Calculations on tetragonal IrNi₃Si₈ (P4/mmm, no. 123) with MACE-MPA-0 (machine-learned potential) yield a lowest zone-center optical phonon frequency (negative if imaginary) of 71.31 cm^-1.
Calculations on cubic HgInAl (F4̄3m, no. 216) with SevenNet-0 (machine-learned potential) yield a lowest zone-center optical phonon frequency (negative if imaginary) of 97.06 cm^-1.
Calculations on rhombohedral In₄Al₄P₄Sb₃As (R3m, no. 160) with DFT-PBE yield a lowest zone-center optical phonon frequency (negative if imaginary) of 46.70 cm^-1.
With DFT-PBEsol, we obtain for hexagonal AgCo (P6̄m2, no. 187) a lowest zone-center optical phonon frequency (negative if imaginary) of 98.99 cm^-1.
With revPBE, we obtain for TaAu7 (Im-3m) a lowest zone-center optical phonon frequency (negative if imaginary) of -47.39 cm^-1.
With PET-MAD-S 1.6 (machine-learned potential), we obtain for tetragonal CuIn (P4/mmm, no. 123) a lowest zone-center optical phonon frequency (negative if imaginary) of 105.5 cm^-1.
With SevenNet-0 (machine-learned potential), we obtain for Ag3Br2I (P-6m2) a lowest zone-center optical phonon frequency (negative if imaginary) of -30.62 cm^-1.
With PET-OMat-S (machine-learned potential), we obtain for orthorhombic HfO₂ (Pca2₁, no. 29) (uniaxially strained by +2.4% along [100]) a lowest zone-center optical phonon frequency (negative if imaginary) of 111.5 cm^-1.
Calculations on tetragonal ZrTiPd₂Sn₂ (P4̄m2, no. 115) (at 2 GPa) with DFT-r2SCAN yield a lowest zone-center optical phonon frequency (negative if imaginary) of 103.4 cm^-1.
With DFT-PBE, we obtain for chalcopyrite ZnSnAs2 (I-42d) (at 3 GPa) a lowest zone-center optical phonon frequency (negative if imaginary) of 54.44 cm^-1.
With EAM (force field), we obtain for NiPtAl5 (R3m) (remark: doubtful: it relaxed to a cell whose proportions differ from the given one's by over 8%) a lowest zone-center optical phonon frequency (negative if imaginary) of 44.38 cm^-1.
Calculations on trigonal CdZn₃O₄ (P3m1, no. 156) (uniaxially strained by +3% along [0001]) with PET-OMAD-S+D3(BJ) (machine-learned potential) yield a lowest zone-center optical phonon frequency (negative if imaginary) of 41.60 cm^-1.